DFT results

## OsOCl⁺ formation from gas-phase OsOCl<sub>2</sub> (e⁻ + OsOCl<sub>2</sub> → OsOCl⁺ + Cl + 2e⁻)
r²SCAN-D4//ωB97X-D3(BJ) results
remark: not checked against measurements; includes a large, rough spin-orbit shift; a ground state's spin is unsure
0 K thermochemical threshold energy: 12.99 eV

## low-density a-InGaZnO<sub>4</sub> model with ρ = 4.75 g·cm⁻³, Ga atom (bonded to 4 O; 3.46 Å from the defect) at an O vacancy (charge +2; the missing O was bonded to 1 In, 1 Ga and 1 Zn; nearest metals Zn at 1.9 Å, In at 2.2 Å, Ga at 2.5 Å, Ga at 3.2 Å and Ga at 3.3 Å)
DFT (r2SCAN) results
remark: not checked against measurements; a learned potential made the glass; without the cell's charged background, about 0.2 eV higher per unit of positive charge; with the core hole its sign may differ
initial-state Ga 1s core-level binding energy shift relative to the Ga average in the defect-free film: -0.12 eV
defect-induced initial-state shift in the Ga 1s binding energy of the same atom: 0.19 eV

## a-SiO<sub>2</sub> (4.1 OH/nm²), reaction O-H* + TaCl5 → O-TaCl4* + HCl at a full inhibitor layer of (dimethylamino)trimethylsilane (bound by SiMe3(NMe2) + H* → SiC3H9* + C2H7N; 2.8 per nm²), less one molecule per cell,, surface cell area 1.45 nm², p = 10 Pa
transition-state theory on optB88-vdW//r²SCAN+rVV10 results
remark: not checked against measurements; one patch of a glass that a learned potential made; the slab has a lower form; with estimated vibrations
Arrhenius activation energy for reaction from the adsorbed state (400 °C): 0.82 eV
log10 k<sub>fwd</sub> (k<sub>fwd</sub> in s⁻¹, adsorbed reactant) at 400 °C: 7.1
decadic logarithm of the reverse reaction rate constant, k in s⁻¹, at 400 °C: 8.7
E<sub>a</sub>,des of the gaseous product at 400 °C (Arrhenius): 0.28 eV
base-10 logarithm of the product desorption rate constant in s⁻¹ at 400 °C: 12.0
log10 of the fraction of impinging molecules that react at 400 °C: -3.7

## decomposition of surface-bound CH<sub>3</sub> to surface-bound CH<sub>2</sub> and hydrogen adatom on Ru(10-15)
optB88-vdW//rev-vdW-DF2 results
remark: the same calculation in rev-vdW-DF2 missed its lab check
E<sub>a</sub> from the adsorbed reactant: 0.61 eV

## H-terminated Si(100)-(2×1) (one H per dimer atom), etch step (*O)(*Si)(*SiH)SiH + HCl(g) → (*Si)(*SiH)SiHCl + *OH (HCl breaking the Si-O back bond; O inserted in one of its back bonds), 1.18 nm² surface cell
transition-state theory on rev-vdW-DF2//r²SCAN+rVV10 results
remark: r2SCAN+rVV10 missed its lab check on barriers
decadic logarithm of the barrier-crossing frequency per vacant site in s⁻¹ from the gas at 1 Torr and 25 °C: -9.6
decadic logarithm of the barrier-crossing frequency per vacant site in s⁻¹ from the gas at 1 Torr and 250 °C: -4.4
decadic logarithm of the barrier-crossing frequency per vacant site in s⁻¹ from the gas at 1 Torr and 600 °C: -1.6
log₁₀ of the surface reaction rate constant k (s⁻¹) from the adsorbed state at 25 °C: -4.9
log₁₀ of the surface reaction rate constant k (s⁻¹) from the adsorbed state at 250 °C: 2.2
log₁₀ of the surface reaction rate constant k (s⁻¹) from the adsorbed state at 600 °C: 6.0

## titanium aluminide (TiAl) (space group P4/mmm), free-standing 0.92 nm thick (111) film, slab of 4 atomic layers, Miller indices based on the 4-atom cell
RPBE on rescaled r²SCAN geometries results
remark: not checked against measurements
energy per atom relative to the bulk crystal at 0 K: 0.347 eV/atom
effective surface energy γ<sub>eff</sub> at 0 K (excess energy per nominal area): 1.57 J/m²

## Gd–Ge co-doped polar o-phase Hf<sub>0.5</sub>Zr<sub>0.5</sub>O<sub>2</sub> (Pca2_1) with Gd on 12.5% and Ge on 6.25% of cation sites, compensated by vacancies on 3.12% of O sites, at zero stress, single quasirandom Hf<sub>13</sub>Zr<sub>13</sub>Gd<sub>4</sub>Ge<sub>2</sub>O<sub>62</sub> supercell without domain walls, tensor axes: 1 long axis, 3 along P (P = 0 in fluorite)
DFT (PBEsol) results
remark: not checked against measurements
piezoelectric tensor component e<sub>33</sub>: -0.60 C/m2
piezoelectric tensor component e<sub>31</sub>: -0.08 C/m2
piezoelectric tensor component e<sub>32</sub>: -0.67 C/m2
piezoelectric tensor component e<sub>15</sub>: 0.31 C/m2
piezoelectric tensor component e<sub>24</sub>: 0.95 C/m2

## dissociative electron attachment to gas-phase HfHCl yielding HfCl⁻ + H
ωB97M-V//ωB97X-D3(BJ) results
remark: not checked against measurements; spin-contaminated
0 K thermochemical threshold energy: 2.55 eV

## amorphous 2:1:1 indium-gallium-zinc oxide, In atom (bonded to 5 O; 2.99 Å from the defect) at interstitial H (charge -1; as a hydroxyl; nearest metals Zn at 2.4 Å, Zn at 2.5 Å, In at 2.6 Å, In at 2.8 Å and In at 3.0 Å)
HSE06 on r²SCAN geometries results
remark: such values missed their lab check, which had only other elements; a learned potential made the glass; metals trap two of the electrons, and in HSE06 such forms are almost never as stable as charge +1
¹¹⁵In quadrupolar coupling constant C_Q: -124 MHz

## reaction Mo(EtCp)2* + O* → Mo(cyclo[C(CH2CH2)CHCHCHCH])(EtCp)* + OH* on Mo(110)
rev-vdW-DF2 results
remark: this method puts whole depositions too far uphill
reaction energy with each species adsorbed separately: 0.68 eV

## bare Cu(111) versus amorphous SiO2 with 4.1 F per nm², initial uptake of HfCl4 with no inhibitor, precursor at 10 Pa
transition-state theory on optB88-vdW//r²SCAN+rVV10 (no better than guessing on published processes) results
remark: r2SCAN+rVV10 missed its lab check on sticking probabilities; first steps on ideal surfaces, not a film's selectivity; one patch of a glass that a learned potential made; the limits are for a further step that takes 1 s or no time; the slab has a lower form; this approach missed its lab check on selectivity
lower limit of log10 of the uptake rate on Cu(111) over that on fluorinated SiO2 (150 °C): 0.8
lower limit of log10 of the uptake rate on Cu(111) over that on fluorinated SiO2 (250 °C): -1.6
lower limit of log10 of the uptake rate on Cu(111) over that on fluorinated SiO2 (350 °C): -3.2
upper limit of log10 of the uptake rate on Cu(111) over that on fluorinated SiO2 (150 °C): 11.6
upper limit of log10 of the uptake rate on Cu(111) over that on fluorinated SiO2 (250 °C): 11.4
upper limit of log10 of the uptake rate on Cu(111) over that on fluorinated SiO2 (350 °C): 12.3

## H-terminated 4H-SiC(0001), reaction Al(CH3)3(g) + H* → Al(CH3)2* + CH4(g) (exchange with a surface group; the two bonds swap partners) at a surface Si atom, 0.98 nm² surface cell
r²SCAN+rVV10 results
q<sub>B</sub>(reacting Si, TS): 2.04 e
q<sub>B</sub>(reacting H, TS): -0.25 e
q<sub>B</sub>(reacting Al, TS): 2.32 e
q<sub>B</sub>(reacting C, TS): -0.51 e

## hydroxylated alpha-Al<sub>2</sub>O<sub>3</sub> (0001) carrying 15.3 × 10¹⁴ bridging OH/cm², band of the bend of OH bonded to two Al and Hf (the lower in wavenumber of 2 such; 2 modes per cell) at the reacting site after the step O-HfCl3* + H2O → O-HfCl2(OH)* + HCl (earlier: HfCl4 binds at O-H and loses Cl as HCl), cell area 1.4 nm²
r²SCAN+rVV10 results
remark: not checked against measurements; the product may have lower forms; less sure, as it couples to atoms that were held
integrated IR absorption intensity per cell, polarised along the surface normal: 9.1 km/mol

## gas-phase dissociation SiMe2(NHSiMe3) → SiMe2 + NHSiMe3
ωB97M-V//ωB97X-D3(BJ) results
remark: not checked against measurements
BDE(0 K): 3.59 eV

## α-tin monoxide (space group P4/nmm), Cl interstitial
r²SCAN+rVV10 results
minimum Cl–Sn interatomic distance in charge state +1: 2.29 Å

## the gas-phase dissociative electron attachment e⁻ + CH3Cl → CH2Cl⁻ + H
r²SCAN-D4//ωB97X-D3(BJ) results
remark: not checked against measurements
0 K thermochemical threshold energy: 3.52 eV